Computed values

Substitutional Zr on the Zn site (ZrZn) in tetragonal ordered Mg0.5Zn0.5Se [P-4m2] (alloy with ordered site occupancies) was studied in r²SCAN+rVV10 with HSE06 band edges, where its zero-phonon line for hole capture in charge state +1 equals 1.58 eV, its Franck–Condon shift for hole capture at charge +1 equals 0.37 eV, its mean phonon energy ħω for hole capture at q = +1 equals 28 meV, its lower bound on the electron–phonon coupling strength (Huang–Rhys S) for hole capture at defect charge +1 equals 13.2, its classical hole capture barrier from the configuration coordinate diagram (initial charge +1) equals 0.98 eV and its full width at half maximum of the emission band at 300 K for hole capture at charge +1 equals 0.34 eV.
Within DD-RSH-CAM, Ta on Ge's site in diamond-cubic Ge [Fd-3m] (remark: an unsure finite-size correction; this method missed its lab check on levels) is found to have a zero-phonon energy for electron capture at a centre of charge 0 of 0.44 eV.
Within DD-RSH-CAM, substitutional Ta on the Mg site (TaMg) in MgAl2O4 spinel is found to have a zero-phonon line for hole capture in charge state +2 of 5.01 eV, a Franck–Condon shift for hole capture at charge +2 of 1.44 eV, a mean phonon energy ħω for hole capture at q = +2 of 96 meV, a lower bound on the electron–phonon coupling strength (Huang–Rhys S) for hole capture at defect charge +2 of 15.1, a classical hole capture barrier from the configuration coordinate diagram (initial charge +2) of 2.20 eV and a free-to-bound emission peak (radiative hole capture, initial q = +2) of 3.57 eV.
Within hybrid DFT (HSE06), substitutional Nb on the Sb site (NbSb) in stibnite (Sb2S3) (substitutional on Wyckoff letter c (multiplicity 4), sulfur coordination number 5, mean neighbour distance 2.70 Å) is found to have a zero-phonon line for hole capture in charge state +1 of 0.99 eV, a Franck–Condon shift for hole capture at charge +1 of 0.37 eV, a mean phonon energy ħω for hole capture at q = +1 of 29 meV, a lower bound on the electron–phonon coupling strength (Huang–Rhys S) for hole capture at defect charge +1 of 13.0, a classical hole capture barrier from the configuration coordinate diagram (initial charge +1) of 0.26 eV and a free-to-bound emission peak (radiative hole capture, initial q = +1) of 0.62 eV.
Substitutional Se on the O site (SeO) in rutile GeO2 [P42/mnm] was studied in DD-RSH-CAM, where its zero-phonon line for hole capture in charge state 0 equals 2.72 eV, its Franck–Condon shift for hole capture at charge 0 equals 0.97 eV, its mean phonon energy ħω for hole capture at q = 0 equals 69 meV, its lower bound on the electron–phonon coupling strength (Huang–Rhys S) for hole capture at defect charge 0 equals 14.2, its classical hole capture barrier from the configuration coordinate diagram (initial charge 0) equals 0.79 eV and its free-to-bound emission peak (radiative hole capture, initial q = 0) equals 1.75 eV.
An Ag interstitial defect (Ag_i) in fluorite CeO2 was studied in hybrid DFT (HSE06) (remark: a lower state may be missing; a charge may not be stable; this method missed its lab check on levels), where its zero-phonon energy for electron capture at a centre of charge +2 equals 2.67 eV, its reorganisation energy λ for electron capture by a centre of charge +2 equals 0.73 eV, its mean phonon energy ħω for electron capture at q = +2 equals 52 meV, its HR factor S, lower limit (e⁻ capture, charge state +2) equals 13.9, its classical activation energy for non-radiative electron capture by a centre of charge +2 equals 1.30 eV and its emission maximum assuming radiative electron capture by a center of charge +2 equals 1.95 eV.
Within hybrid DFT (HSE06), substitutional Mn on the Zr site (MnZr) in rhombohedral Pb2ZrTiO6 [R3m] (remark: this method missed its lab check on levels) is found to have a zero-phonon energy for electron capture at a centre of charge -1 of 2.02 eV, a reorganisation energy λ for electron capture by a centre of charge -1 of 1.70 eV, a mean phonon energy ħω for electron capture at q = -1 of 61 meV and a classical activation energy for non-radiative electron capture by a centre of charge -1 of 0.01 eV.
Within r²SCAN with HSE06 band edges, C on Ga's site in Ga7AlAs8 [F-43m] (an ordered alloy, on the 4a site with 4 As neighbours at a mean 2.46 Å) (remark: this method missed its lab check on levels) is found to have a zero-phonon line for hole capture in charge state 0 of 0.98 eV, a Franck–Condon shift for hole capture at charge 0 of 0.08 eV and a full width at half maximum of the emission band at 300 K for hole capture at charge 0 of 0.15 eV.
Ir on Zn's site in Zn2SnO4 [P4122] (on the 4a site with 6 O neighbours at a mean 2.13 Å) was studied in r²SCAN with HSE06 band edges, where its zero-phonon energy for electron capture at a centre of charge +2 equals 1.77 eV, its reorganisation energy λ for electron capture by a centre of charge +2 equals 0.66 eV, its mean phonon energy ħω for electron capture at q = +2 equals 65 meV, its HR factor S, lower limit (e⁻ capture, charge state +2) equals 10.3, its classical activation energy for non-radiative electron capture by a centre of charge +2 equals 0.46 eV and its emission FWHM at 300 K for electron capture in charge state +2 equals 0.53 eV.
Sn on As's site in InAl3As4 [P-43m] (an ordered alloy) was studied in DD-RSH-CAM (remark: this method missed its lab check on levels), where its zero-phonon energy for electron capture at a centre of charge 0 equals 1.46 eV, its reorganisation energy λ for electron capture by a centre of charge 0 equals 0.28 eV, its mean phonon energy ħω for electron capture at q = 0 equals 26 meV, its HR factor S, lower limit (e⁻ capture, charge state 0) equals 11.0, its classical activation energy for non-radiative electron capture by a centre of charge 0 equals 1.23 eV and its emission maximum assuming radiative electron capture by a center of charge 0 equals 1.18 eV.
Within hybrid DFT (HSE06), substitutional B on the O site (BO) in orthorhombic ordered Mg0.5Zn0.5O [Pmc21] (chemically ordered alloy, host site 2a with 2 Mg/2 Zn coordination, d_avg = 1.98 Å) (remark: a charge may not be stable) is found to have a zero-phonon line for hole capture in charge state +2 of 2.74 eV and a Franck–Condon shift for hole capture at charge +2 of 2.18 eV.
Within hybrid DFT (HSE06), a Ni interstitial defect (Ni_i) in CuAu-I Ga0.5Al0.5As (alloy with ordered site occupancies) (remark: a lower state may be missing; this method missed its lab check on levels) is found to have a zero-phonon energy for electron capture at a centre of charge +1 of 1.16 eV, a reorganisation energy λ for electron capture by a centre of charge +1 of 0.19 eV, a mean phonon energy ħω for electron capture at q = +1 of 31 meV, a HR factor S, lower limit (e⁻ capture, charge state +1) of 6.2, a classical activation energy for non-radiative electron capture by a centre of charge +1 of 1.23 eV and an emission maximum assuming radiative electron capture by a center of charge +1 of 0.97 eV.
Within hybrid DFT (HSE06), an Au interstitial defect (Au_i) in 1T-HfS2 (remark: a lower state may be missing; a charge may not be stable; this method missed its lab check on levels) is found to have a zero-phonon energy for electron capture at a centre of charge +2 of 1.41 eV, a reorganisation energy λ for electron capture by a centre of charge +2 of 0.41 eV, a mean phonon energy ħω for electron capture at q = +2 of 31 meV, a classical activation energy for non-radiative electron capture by a centre of charge +2 of 0.62 eV, an emission maximum assuming radiative electron capture by a center of charge +2 of 1.00 eV and an emission FWHM at 300 K for electron capture in charge state +2 of 0.36 eV.
Substitutional Rh on the Ga site (RhGa) in cubic ordered Ga0.25Al0.75P [P-43m] (alloy with ordered site occupancies) was studied in DD-RSH-CAM, where its zero-phonon energy for electron capture at a centre of charge 0 equals 1.32 eV, its reorganisation energy λ for electron capture by a centre of charge 0 equals 0.28 eV, its mean phonon energy ħω for electron capture at q = 0 equals 37 meV, its HR factor S, lower limit (e⁻ capture, charge state 0) equals 7.5, its classical activation energy for non-radiative electron capture by a centre of charge 0 equals 0.97 eV and its emission maximum assuming radiative electron capture by a center of charge 0 equals 1.04 eV.
Within r²SCAN with HSE06 band edges, substitutional Re on the Zn site (ReZn) in zinc-blende ZnS [F-43m] is found to have a zero-phonon line for hole capture in charge state 0 of 2.32 eV, a Franck–Condon shift for hole capture at charge 0 of 0.36 eV, a mean phonon energy ħω for hole capture at q = 0 of 31 meV, a lower bound on the electron–phonon coupling strength (Huang–Rhys S) for hole capture at defect charge 0 of 11.8, a classical hole capture barrier from the configuration coordinate diagram (initial charge 0) of 2.65 eV and a full width at half maximum of the emission band at 300 K for hole capture at charge 0 of 0.34 eV.
Within hybrid DFT (HSE06), substitutional Bi on the Te site (BiTe) in CdTe (remark: not checked against measurements) is found to have a zero-phonon energy for electron capture at a centre of charge 0 of 0.98 eV, a reorganisation energy λ for electron capture by a centre of charge 0 of 0.32 eV, a mean phonon energy ħω for electron capture at q = 0 of 15 meV, a HR factor S, lower limit (e⁻ capture, charge state 0) of 21.6, a classical activation energy for non-radiative electron capture by a centre of charge 0 of 0.33 eV and an emission maximum assuming radiative electron capture by a center of charge 0 of 0.66 eV.